Task: estimate the r²SCAN result for a (0001)-oriented surface of Cu3Ir3S8 (R-3m, rhombohedral).
Answer: ΔE_ads of undissociated H2O at the r²SCAN level -0.74 eV

Task: estimate the r²SCAN result for a (100)-oriented surface of MgCdZn3O5 (Pna21, orthorhombic).
Answer: ΔE_ads of undissociated H2O at the r²SCAN level -1.12 eV

Q: What does r²SCAN give for a (0001)-oriented surface of LaBi26MnSe18S3 (R3, rhombohedral)?
A: The ΔE_ads of undissociated H2O at the r²SCAN level is -0.63 eV.

Q: What does r²SCAN give for a (0001)-oriented surface of Zr4Pb3C2 (P-6m2, hexagonal)?
A: The ΔE_ads of undissociated H2O at the r²SCAN level is -0.09 eV.

Q: What does r²SCAN give for the (111) surface of fluorite-type CoSi2 (Fm-3m)?
A: The ΔE_ads of undissociated H2O at the r²SCAN level is -0.30 eV.

Task: estimate the r²SCAN result for a (0001)-oriented surface of Zr14N15 (P-3m1, trigonal).
Answer: ΔE_ads of undissociated H2O at the r²SCAN level -0.40 eV

Task: estimate the r²SCAN result for the (100) surface of Ti3TaN4 (Pm-3m).
Answer: ΔE_ads of undissociated H2O at the r²SCAN level -0.70 eV

Task: estimate the r²SCAN result for a (001)-oriented surface of TcCu49Ge6 (Pmm2, orthorhombic).
Answer: ΔE_ads of undissociated H2O at the r²SCAN level -0.78 eV

Q: What does r²SCAN give for a (100)-oriented surface of Cu2GaS3 (Imm2, orthorhombic)?
A: The ΔE_ads of undissociated H2O at the r²SCAN level is -0.59 eV.

Task: estimate the r²SCAN result for a (111)-oriented surface of CoPd3 (Pm-3m, cubic).
Answer: ΔE_ads of undissociated H2O at the r²SCAN level -0.58 eV

Q: What does r²SCAN give for the (110) surface of MnPt4Ga2 (Ibam)?
A: The ΔE_ads of undissociated H2O at the r²SCAN level is -0.52 eV.

Q: What does r²SCAN give for a (001)-oriented surface of W7ReSi4 (P4/mmm, tetragonal)?
A: The ΔE_ads of undissociated H2O at the r²SCAN level is -0.65 eV.

Task: estimate the r²SCAN result for the (0001) surface of Ta4Ag3Al4C2 (P-3m1).
Answer: ΔE_ads of undissociated H2O at the r²SCAN level -0.29 eV

Q: What does r²SCAN give for a (110)-oriented surface of Ru2ZnSn (Fm-3m, cubic)?
A: The ΔE_ads of undissociated H2O at the r²SCAN level is -0.46 eV.

Task: estimate the r²SCAN result for a (110)-oriented surface of CsCl-type RuSi.
Answer: ΔE_ads of undissociated H2O at the r²SCAN level -0.36 eV

Task: estimate the r²SCAN result for a (112)-oriented surface of Pt4Cu2ZnAl (P4/mmm, tetragonal).
Answer: ΔE_ads of undissociated H2O at the r²SCAN level -0.70 eV